The reaction C(CH3)3* → H* + CH2C(CH3)2(g) (β-hydride elimination; the group's β H atom goes to the As atom that bore the alkyl) at two atoms of one trimer (As-C(CH3)3 and bare As) on otherwise clean GaAs(111)B-2×2 (1.66 nm² cell) was studied in HSE06-D3(BJ)//r2SCAN+rVV10 (remark: not checked against measurements; other bonds change too; the initial surface has a lower form), where its overall reaction energy, products separated equals 1.03 eV and its pre-desorption reaction energy (to adsorbed products) equals 0.60 eV.
Within RPBE//rev-vdW-DF2, the reaction HCHO* → CH2* + O* on Ru(0001) precovered with 1.9 (Cp) per nm² (1.59 nm² cell) (remark: not checked against measurements) is found to have a surface reaction energy ΔE, each adsorbate in its own cell of -0.87 eV.
Hf(NH<sub>3</sub>)Br<sub>4</sub>(a) → HfBr<sub>4</sub>(a) + NH<sub>3</sub>(a), HfN(100), Hf/N termination was studied in rev-vdW-DF2 (remark: this method puts whole depositions too far uphill), where its surface reaction energy ΔE, each adsorbate in its own cell equals 0.04 eV.
the transfer of the acetylacetonate ligand from adsorbed Al(acac)Cl to the Al/Ru-terminated RuAl(110) surface to give adsorbed AlCl (acac: acetylacetonate) was studied in r2SCAN+rVV10//rev-vdW-DF2 (remark: this method puts whole depositions too far uphill; the slab's lower magnetic state isn't used), where its surface reaction energy ΔE, each adsorbate in its own cell equals 0.72 eV.